First-principles data

We ran Boltzmann equation in r2SCAN on Ga₂SSi in I-42d, tetragonal and found that its share of the lattice thermal conductivity that is tunnelling between modes at 300 K by the Boltzmann equation in r2SCAN is 1.51 %, its ratio of the best direction's lattice thermal conductivity to the worst's at 300 K by the Boltzmann equation in r2SCAN is 1.04, its lattice thermal conductivity in its worst direction at 300 K by the Boltzmann equation in r2SCAN is 12.86 W/(m K), its mean width of the phonons, as a share of their frequency, at 300 K by the Boltzmann equation in r2SCAN is 1.46 %, its mean lattice thermal conductivity at 300 K by the Boltzmann equation in r2SCAN is 13.04 W/(m K) and its mean lattice thermal conductivity in r2SCAN at 300 K in grains of 20 nm is 2.73 W/(m K). We ran r2SCAN, from the optical spectrum on Nb₅W₃ in R-3m, rhombohedral and found that its plasma energy of the free electrons is 6.75 eV. When In2GeS4 in C2/m is calculated with HSE06 hybrid DFT, the complexity factor of the holes in HSE06 is 5.3, the hole mass in HSE06, in the lightest direction is 0.29 mₑ, the hole mass in HSE06, in the heaviest direction is 2.64 mₑ, the least vertical distance from the holes' band to the next, near its edge, in HSE06 is 1.16 eV, the assured complexity factor of the holes in HSE06 is 1.9 and the assured density-of-states mass of the holes in HSE06 is 0.74 mₑ. When CaGa₁₀O₁₆ in R3m, rhombohedral (temperature: 300) is calculated with HSE06 hybrid DFT, the lattice thermal conductivity along c at 300 K by the Boltzmann equation in HSE06 is 5.61 W/(m K).